Calculated properties

Calculations on intermetallic Fe14CoNi (Cmmm) ((001) plane strained biaxially by -1.5%) with DFT (PBE) yield a maximum first-shell bond length around cobalt of 2.455 Å and a relative change in the (001) interplanar spacing of 1.047 %.
With DFT (PBEsol), we obtain for intermetallic Ti3NbCo12 (Cmmm) (at 2.5 GPa) a maximum first-shell bond length around cobalt of 2.515 Å and a relative volume change of -0.987 %.
With DFT (PBE), we obtain for vanadium cobalt nickel silicide (VCo2NiSi2) (Pmc21) a maximum first-shell bond length around cobalt of 2.279 Å.
Calculations on intermetallic IrCo5 (Cmmm) (-3% strain applied along the [100] axis) with DFT (PBEsol) yield a maximum first-shell bond length around cobalt of 2.561 Å and a mean lateral strain ε_lat of 1.219 %.